Q: What does GGA-PBEsol give for SrLaI5 (space group C2/c)?
A: The one-third of the trace of the high-frequency dielectric tensor is 5.542 and the long-wavelength refractive index n_∞ averaged over polarisation directions is 2.354.

Task: estimate the AM05 result for CaBi2TiO6 (space group R3) (at 6 GPa).
Answer: one-third of the trace of the high-frequency dielectric tensor 6.438, long-wavelength refractive index n_∞ averaged over polarisation directions 2.537 and signed birefringence (n_ε − n_ω) -0.152